Simulation summary

Within DFT (LDA), the (010) surface plane of MgCd2O3 (Cc, #9) (slab thickness = 5.2 Å) (remark: doubtful: it includes the strain energy of another functional's geometry) is found to have a γ_surf of 1.20 J m⁻².
A neutral Sn vacancy (site 3 of 3) in Sn4S3SeTe4 (Cm) (48-atom cell) was studied in DFT (r2SCAN), where its average DOS within approximately ±0.4 eV of the Fermi level equals 0.277 states/eV per atom.
A copper substitutional on silver (Cu_{Ag}) in K3Ag2F7 (Ccce, #68) (1 in every 4 substituted) was studied in DFT-PBEsol, where its average DOS within approximately ±0.4 eV of the Fermi level equals 0.245 states/eV per atom and its degree of spin polarisation around EF equals -0.81 %.
Within hybrid DFT (HSE06), the (010) surface plane of GaAl2As2Sb (Imm2, #44) (slab thickness = 6.2 Å) is found to have a ⟨dNN⟩ of 2.488 angstrom, a slab thickness between the outermost nuclei of 4.578 angstrom and a shortest interatomic contact of 2.446 angstrom.
Within GAM, Hg7ZnAsTe7 (P1, #1) (close dopant pair) (remark: doubtful: it includes the strain energy of another functional's geometry) is found to have a pairwise interaction energy ΔE_int (positive = repulsive) of 0.027 eV.
Within DFT-PBEsol, a (100)-oriented film of rhodium monoarsenide (about 11 Å thick, with zirconium in place of the outermost arsenic) is found to have a ⟨dNN⟩ of 2.457 angstrom, a geometric thickness (center to center of the outermost atoms) of 10.60 angstrom and a distance from a substituent to the closest unsubstituted atom of the slab of 2.517 angstrom.
Within WC, Au substituting for Y in YB6 (Pm-3m) (1 in 4) is found to have an average DOS within approximately ±0.4 eV of the Fermi level of 0.123 states/eV per atom.
Within hybrid DFT (HSE06), the (0001) surface of VMo4 (R-3m) (8.9 Å film) is found to have an average DOS within approximately ±0.2 eV of the Fermi level of 0.691 states/eV per atom.
A neutral N vacancy (next to 3 Al and 2 Sc) in ScAl2N3 (P-6m2) (48-atom cell, from the pure elements) was studied in SevenNet-0 (machine-learned potential), where its ΔEf equals 3.56 eV.
A tin substitutional on antimony (Sn_{Sb}) (site 4 of 4) in Ga5Al2Sb7 (I-4m2, #119) (Sn doping level: 7.14%) was studied in r²SCAN+D3(BJ)-ATM (remark: doubtful), where its cell spin magnetic moment equals 0.407 μ_B and its highest spin moment of any atom equals 0.065 μ_B.
A bromine substitutional on astatine (Br_{At}) in Fr2LiYAt6 (I4/mmm, #139) (1 in every 18 substituted) was studied in BEEF-vdW (remark: doubtful: it includes the strain energy of another functional's geometry), where its substitutional energy equals -0.87 eV.
Within hybrid DFT (HSE06), Ca2SnSiO6 (C2/m, #12) is found to have an average bond length from Sn to its 6 closest atoms of 2.055 angstrom and an average bond length from Si to its 6 closest atoms of 1.862 angstrom.
Si substituting for V in VRh3 (Pm-3m) (1 in 8) was studied in r²SCAN+SOC, where its average DOS within approximately ±0.4 eV of the Fermi level equals 0.660 states/eV per atom.
Within DFT-PBEsol, HfZrNb2Se6Te2 (Pm, #6) (remark: doubtful: it includes the strain energy of another functional's geometry) is found to have a mixing energy relative to HfNbSe3Te and ZrNbSe3Te in the Pm structure of 2.791 meV atom⁻¹.
Within DFT (LDA), ordered Sn0.1875Ge0.1875Si0.625 (Cm, #8) is found to have a calculated E_LUMO − E_HOMO of 0.000 eV.
Within r²SCAN+SOC, ScRu2P2 (I4/mmm, #139) is found to have an average DOS within approximately ±0.4 eV of the Fermi level of 0.361 states/eV per atom.
Ti2NbPt3 (Imma) was studied in PET-OMat-S (machine-learned potential), where its K0 equals 197 GPa.
Within DFT (r2SCAN), the (001) surface plane of Y3Te2Se (I4/mmm, #139) (slab thickness = 9.1 Å) is found to have a calculated band gap of 0.00 eV.
The (110) surface plane of Ir2PtNiAl4 (P4mm, #99) (slab thickness = 4.2 Å) was studied in r²SCAN+rVV10, where its average DOS within approximately ±0.2 eV of the Fermi level equals 0.528 states/eV per atom.
The (010) surface plane of ordered Hg0.25Zn0.75Te (Cm, #8) (slab thickness = 8.7 Å) was studied in DFT (r2SCAN), where its ionization energy equals 5.38 eV.
ZrTa2Al4 (I4/mmm, #139) was studied in EAM (force field), where its min. optical phonon freq. at Γ (imag. as negative) equals 57.05 cm⁻¹.
Within hybrid DFT (HSE06), Sb substituting for Bi in La5Rh2Bi (Fmmm) (1 in 4) (remark: doubtful: it includes the strain energy of another functional's geometry) is found to have a substitutional energy of -0.45 eV.
The (11-20) surface of Ba2PdAu6Si (R-3m) (9.9 Å film) was studied in hybrid DFT (HSE06), where its E_vac − EF equals 3.92 eV.
Within DFT (r2SCAN), Ta3W13 (Amm2) is found to have an E_form of -0.07 eV atom⁻¹.